First-principles data

Compound	Space group	System	Functional	E(ε) − E(0) [meV per atom]	Average in-plane stress (tensile positive) [GPa]
potassium copper selenide K₅CuSe₃	P-62m	+1.5% biaxial strain in the (0001) plane	PET-OMat-S (machine-learned potential)	2.286	0.644